First-principles data

| Formula | Method | Remark | Log10 of the reaction probability per collision (100 °C, high-pressure limit) | Log10 of the reaction probability per collision (200 °C, high-pressure limit) | Log10 of the reaction probability per collision (300 °C, high-pressure limit) | Log10 of the reaction probability per collision (400 °C, high-pressure limit) |
|---|---|---|---|---|---|---|
| gas-phase reaction MoO2Br2 + CH3SH → MoO2(CH3S)Br + HBr | transition-state theory with Eckart tunneling on ωB97M-V//ωB97X-D3(BJ) | this method missed its lab check on rates | -14.2 | -12.3 | -11.0 | -10.1 |